{"formula": "Sm6SbO12", "sg": "R-3", "xc": "r2SCAN", "formation energy [eV/atom]": -3.29}